DFT results

ordered MgSe0.125Te0.875 (Pmm2) by LDA => reciprocal of the direction-averaged inverse hole effective mass 0.407 m_0
Br2Li4O (I4/mmm), +2% biaxial strain in the (110) plane by r²SCAN (remark: doubtful) => reciprocal of the direction-averaged inverse hole effective mass 2.302 m_0